Computed values

Formula & Space group & Functional & Result \\
\hline
Cs$_3$PbCd$_2$Cl$_9$ & P$\bar{3}$m1, no. 164 & r²SCAN+rVV10 & energy above hull 8 meV/atom; cohesive energy 3.18 eV/atom; density 4.16 g/cm³; formation energy with spin-orbit coupling -1.829 eV/atom \\
KAcCr$_2$O$_8$ & P$\bar{3}$m1, no. 164 & r²SCAN shifted to the HSE06 gap & refractive index at long wavelengths 1.86; electronic permittivity 3.47; refractive index at 589 nm 1.93; birefringence at long wavelengths 0.047; birefringence at 589 nm 0.044; Abbe number 17 \\
VSbF$_2$ & C2/m, no. 12 & r²SCAN+U+rVV10 & mean Bader charge (V) 1.61 e; mean Bader charge (Sb) 0.03 e; mean Bader charge (F) -0.82 e \\
Mg$_2$Ni$_{12}$P$_7$ & P$\bar{3}$, no. 147 & r2SCAN & plasma frequency 2.96 eV; rms Fermi velocity 2.38 ×10⁵ m/s; resistivity times mean free path 14.7 ×10⁻¹⁶ Ω m²; lowest plasma frequency 2.79 eV; highest plasma frequency 3.27 eV; resistivity times mean free path along best axis 12.7 ×10⁻¹⁶ Ω m² \\